[r2SCAN] orthorhombic SrCu₅Ga₂ (space group #71): average Bader volume of Sr = 17.9 Å³, average Bader volume of Cu = 15.5 Å³, average Bader volume of Ga = 17.2 Å³
[r2SCAN] rhombohedral ScPd₄Zn₃ (space group #166): D(EF) = 0.47 per eV per atom
[r2SCAN] Gd6Mg23C (space group Fm-3m), 155Gd Mössbauer spectrum: Gd isomer shift relative to the SmPd₃ source = 0.38 mm/s, gadolinium nuclear quadrupole coupling e²Qq = -3.22 mm/s, electric field gradient Vzz at Gd = -7.31 ×10²¹ V/m², asymmetry parameter η of the Gd EFG tensor = 0.01
[r2SCAN+U+rVV10] monoclinic AuVI₆ (space group #12): magnetization M = 0.00 Bohr magnetons per atom
[r2SCAN] orthorhombic Y₄Co₃Ge₈ (space group #25): ΔEf = -0.63 eV/atom
[r2SCAN] tetragonal Mg₂CoRh₅B₂ (space group #127): ρλ along the worst axis = 31.3 ×10⁻¹⁶ Ω m², transport spin polarization Pt = 7 %
[r2SCAN+rVV10] CsKNaBi (space group P-3m1): bandgap pressure coefficient αP = 134 meV/GPa, theoretical bandgap volume deformation potential αV = -1.73 eV, theoretical slope of the minimum direct gap vs. ln(V/V0) = -1.73 eV, bulk modulus of elasticity = 12.9 GPa
[r2SCAN] orthorhombic MoRhIr₂ (space group #40): unscreened Drude plasma energy = 5.00 eV, unscreened plasma energy (minimum over polarisation directions) = 4.61 eV, solar absorptance αs (opaque) = 35 %, VLT (10 nm film) = 8 %, width of the hyperbolic frequency range = 0.00 eV, average interband ε₂ between 800 and 2500 nm = 52
[r2SCAN] tetragonal VNi₉Sn₂ (space group #123): unscreened plasma frequency = 2.01 eV, rms electron group velocity at EF = 2.13 ×10⁵ m/s, interconnect figure of merit ρλ = 27.9 ×10⁻¹⁶ Ω m², min. plasma freq. = 1.58 eV, ωp,max = 2.20 eV, resistivity × MFP along the best axis = 24.1 ×10⁻¹⁶ Ω m²
[r2SCAN] rhombohedral Na₂SrV₂O₇ (space group #155): electron DOS mass mde = 14 m0, 300 K effective density of conduction-band states NC = 1.4e+21 cm^-3, energy separation to the next conduction band = 0.00 eV, effective mass (holes) = 5.6 m0, mdh* = 13 m0, effective density of states at the valence band edge at room temperature = 1.2e+21 cm^-3
[r2SCAN] Ag2Mn2TaS6 (space group C2/m): DOS at the Fermi level (SOC included) = 0.24 per eV per atom
[r2SCAN] YNiP (space group P-6m2): CIELAB lightness L* = 71, CIELAB a* = 6, b* = 22, CIELAB chroma C* = 23
[r2SCAN+rVV10] triclinic K₂SnS₃ (space group #2): electric field gradient Vzz at Sn = -14.0 ×10²¹ V/m², asymmetry parameter η of the Sn EFG tensor = 0.96
[r2SCAN] CoRuZnSn (space group F-43m): CIELAB lightness L* = 79, CIELAB a* = -2, b* = 13, CIELAB chroma C* = 13
[r2SCAN+rVV10] monoclinic TaNb₂Se₄S₂ (space group #8): stiffness matrix element C11 = 169 GPa, stiffness matrix element C12 = 54.7 GPa, stiffness matrix element C13 = 8.7 GPa, stiffness matrix element C22 = 173 GPa, stiffness matrix element C23 = 7.9 GPa, stiffness matrix element C33 = 48.6 GPa
[r2SCAN] cubic CaMgPdAg (space group #216): D(EF) = 0.38 per eV per atom